Task: estimate the r²SCAN+U+rVV10 result for trigonal vanadium(II) bromide (VBr₂) [P3̄m1, trigonal].
Answer: spin polarisation of a current along its best direction 0.0 %, largest altermagnetic splitting 0.00 eV and mean altermagnetic splitting 0.000 eV